First-principles data

Calculations on triclinic selenium monosulfide (space group P1, no. 1) (+2% biaxial strain parallel to (001)) with rMGGAC (remark: doubtful) yield a harmonic average of the effective mass of holes over crystal directions of 0.940 m_e.

With WC, we obtain for Ge4RuP4 (space group P1) a harmonic average of the effective mass of holes over crystal directions of 1.106 m_e.

Calculations on monoclinic zirconium germanate (space group P21/c, no. 14) with PBEsol yield a harmonic average of the effective mass of holes over crystal directions of 1.896 m_e.

With LDA, we obtain for MoCl6 (space group P-31m) (at 2 GPa) (remark: doubtful) a harmonic average of the effective mass of holes over crystal directions of 1.631 m_e.

With r2SCAN+rVV10, we obtain for orthorhombic MgCdGe2O4 (space group Pmm2, no. 25) a harmonic average of the effective mass of holes over crystal directions of 1.002 m_e and a median optical transition energy of 3.501 eV.

Calculations on tetragonal CaRuO4 (space group I41/amd, no. 141) (-2% biaxial strain parallel to (001)) with PBEsol yield a harmonic average of the effective mass of holes over crystal directions of 2.759 m_e, a largest atomic spin magnetic moment of 0.973 Bohr magnetons, a ΔE vs. the undeformed cell of 5.830 meV per atom and a ⟨σ_∥⟩ (tension positive) of -3.023 GPa.

Calculations on monoclinic Sr6TeS4Se (space group C2/m, no. 12) (external pressure of 1 GPa) with PBEsol yield a harmonic average of the effective mass of holes over crystal directions of 0.474 m_e.

Calculations on LaHfNO2 (space group Pmma) with LAK (remark: doubtful) yield a harmonic average of the effective mass of holes over crystal directions of 0.687 m_e.

Calculations on AlAsO4 (space group C2221) (-2% biaxial strain in the (001) plane) with r2SCAN yield a harmonic average of the effective mass of holes over crystal directions of 2.596 m_e, a ΔE vs. the undeformed cell of 2.307 meV per atom and a ⟨σ_∥⟩ (tension positive) of -0.904 GPa.

Calculations on tetragonal CHN (external pressure of 2 GPa) with MGGAC (remark: doubtful) yield a harmonic average of the effective mass of holes over crystal directions of 2.368 m_e.

With r2SCAN+D3(BJ), we obtain for tetragonal Sc2GeTe (space group I-42d, no. 122) a harmonic average of the effective mass of holes over crystal directions of 0.911 m_e.

With r2SCAN, we obtain for TiSn3O8 (space group Immm) (+2% biaxial strain in the (001) plane) a harmonic average of the effective mass of holes over crystal directions of 1.605 m_e and a ⟨σ_∥⟩ (tension positive) of 10.19 GPa.

With r2SCAN, we obtain for monoclinic ordered Sn0.25Si0.75O2 (space group C2, no. 5) (+3% biaxial strain parallel to (001)) (remark: doubtful: the cell's symmetry or starting geometry may have kept it from a lower structure) a harmonic average of the effective mass of holes over crystal directions of 3.152 m_e and a ΔE vs. the undeformed cell of 1.473 meV per atom.

Calculations on monoclinic C4H4S2 (space group P21, no. 4) with HISS (remark: doubtful) yield a harmonic average of the effective mass of holes over crystal directions of 3.288 m_e.

With HISS, we obtain for monoclinic C6N6O3 (space group P21, no. 4) (remark: doubtful) a harmonic average of the effective mass of holes over crystal directions of 4.714 m_e.

Calculations on monoclinic Y2ScAlN4 (space group C2/m, no. 12) with mTASK yield a harmonic average of the effective mass of holes over crystal directions of 0.434 m_e.

Calculations on HP1-silicon disulfide (space group P21/c, no. 14) with r2SCAN+D3(BJ) yield a harmonic average of the effective mass of holes over crystal directions of 1.501 m_e.

With PBEsol, we obtain for ZrO2 (space group P42/nmc) (+0.75% shear strain between [100] and [001]) (remark: doubtful) a harmonic average of the effective mass of holes over crystal directions of 1.534 m_e.

Calculations on orthorhombic C2Cl3N (space group Cmc21, no. 36) (external pressure of 3 GPa) with r2SCAN+D4 yield a harmonic average of the effective mass of holes over crystal directions of 1.820 m_e.

With r2SCAN+D4, we obtain for triclinic C12H14N4O6Zn (space group P-1, no. 2) (external pressure of 2 GPa) (remark: doubtful) a harmonic average of the effective mass of holes over crystal directions of 2.418 m_e.

With rVV10, we obtain for C14H24Si2 (space group C2/m) (at 2 GPa) (remark: doubtful) a harmonic average of the effective mass of holes over crystal directions of 2.192 m_e.

With PBEsol+D3(BJ), we obtain for anorpiment (arsenic trisulfide) (external pressure of 1 GPa) (remark: doubtful: it relaxed to a cell whose proportions differ from the given one's by over 8%) a harmonic average of the effective mass of holes over crystal directions of 0.888 m_e.

Calculations on tetragonal InAl4As4Sb (space group I-4m2, no. 119) with LAK yield a harmonic average of the effective mass of holes over crystal directions of 0.254 m_e.

With r2SCAN, we obtain for CaZrTeO6 (space group P312) (remark: doubtful) a harmonic average of the effective mass of holes over crystal directions of 5.123 m_e.